First-principles data

Q: What does r2SCAN+rVV10 give for a surface F atom (bonded to Si, and to Al of the adsorbate; 0.1 Å above the adsorbate-free surface's top heavy atom) beside intact adsorbed AlMe2Cl on 2×1-reconstructed Si(100) slab with both atoms of every dimer singly F-terminated (coverage 0.85 per nm²) (remark: at best metastable, as a reacted form is lower)?
A: The bond length F-Si is 1.69 Å and the bond length F-Al (to the adsorbate) is 1.96 Å.